compound & space group & method & calculated bandgap [eV] \\
\hline
Mg$_2$Cd$_3$Se$_5$ & No. 119 & HSE06 hybrid DFT & 2.25 \\
barium peroxide (BaO$_2$) & No. 205 & r2SCAN meta-GGA & 3.06 \\